DFT results

Calculations on Si on Al's site next to interstitial O in α-Al2O3 (space group R-3c) (charge 0, spin 1/2, about C1 symmetry, nucleus: Al with 6 O at 1.83 to 2.06 Å, 2.31 Å from the atom with the most spin) with HSE06 (remark: this charge is never the stable one; the isotropic part lacks core polarization) yield an aluminum-27 A-tensor principal value closest to zero of -18.4 MHz, an intermediate-magnitude principal value of the ²⁷Al hyperfine tensor of -20.9 MHz and a largest-magnitude principal value of the ²⁷Al hyperfine tensor of -21.1 MHz.